We ran rSCAN on GaAl2P3 (I-4m2) and found that its harmonic average of the effective mass of holes over crystal directions is 0.315 m₀.
When Ga4TeSeS2 (P3m1) is calculated with PBE+D3(BJ), the harmonic average of the effective mass of holes over crystal directions is 0.246 m₀, the polycrystalline shear modulus in the Voigt-Reuss-Hill approximation is 19.86 GPa, the Young's modulus E in the Hill approximation is 49.44 GPa, the elastic constant C11 is 92.83 GPa and the elastic constant C12 is 24.47 GPa.